First-principles data

rhombohedral intermetallic Mg$_2$Co$_3$Ga (R$\bar{3}$m, #166) by SevenNet-l3i5 (machine-learned potential) -> E$_{form}$ -0.1 eV/atom
tetragonal Zn$_3$Se$_2$Te (I$\bar{4}$m2, #119), uniaxially strained by +2% along [100] by DFT (r2SCAN) -> volume per atom 25 Å3/atom
orthorhombic cesium potassium antimonide (CsKSb$_3$) (Fmmm, #69) by PET-MAD-S 1.6 (machine-learned potential) (remark: without LO-TO splitting) -> top zone-centre optical mode 185 cm^-1
Li6PO5I (F-43m) by DFT (r2SCAN) -> E$_{form}$ -2.3 eV/atom